the Σ11 (110)/(-7 -7 12)[1-10] asymmetric tilt grain boundary in bcc Mo was studied in r2SCAN (remark: this method missed its lab check), where its grain boundary energy equals 2.132 J/m² and its excess volume per area equals 0.25 Å.